Computed values

PBEsol predicts that PbIrPAs (P3m1, trigonal) has a near-Fermi-level density of states (DOS, window half-width ≈ 0.2 eV) of 0.470 states/eV per atom and an average band velocity magnitude at E_F of 6.050 10⁵ m/s.

PBEsol predicts that Ruddlesden–Popper Ba3Zr2O7 has a lattice parameter a of 4.189 angstrom, a c-axis lattice parameter of 21.78 angstrom, a mass density of 6.139 g/cm^3 and an average nearest-neighbor distance of 2.257 angstrom.

PBEsol predicts that ordered Cd0.2Zn0.8O (Cm, monoclinic) (-0.8% isotropic strain within the (001) plane) has a longest center-to-vertex distance in the Zn coordination polyhedron of 1.984 angstrom and a lattice strain perpendicular to the (001) planes of 1.121 %.

HSE06@PBE predicts that Na2AgSbBr6 (Fm-3m) has a theoretical E_g (direct) of 2.713 eV.

PBEsol predicts that BaSr2O3 (P-3m1, trigonal) (P-3m1 ordering, 17% unlike pairs) has an E − E(P-3m1 order, 33% unlike pairs) of 0.609 meV/atom.

r2SCAN+rVV10 predicts that ordered HfS1.2Se0.4Te0.4 (Cm, monoclinic) (uniaxial strain ε = +1% along [100]) (remark: doubtful) has a near-Fermi-level density of states (DOS, window half-width ≈ 0.4 eV) of 0.090 states/eV per atom.

As measured, LaPd2As2 (I4/mmm) has a band gap of 0 eV (ThCr2Si2 type, collapsed tetragonal, a metal, no gap). rSCAN predicts that ThCr2Si2-type LaPd2As2 has a theoretical energy band gap of 0.00 eV.

SevenNet-l3i5 (machine-learned potential) gives monoclinic nickel tungstate (uniaxially strained by +3% along [100], zero transverse strain) (remark: not the ground state) an E_strained − E_unstrained of 5.735 meV/atom and an applied uniaxial stress (σ > 0 for tension) of 5.352 GPa.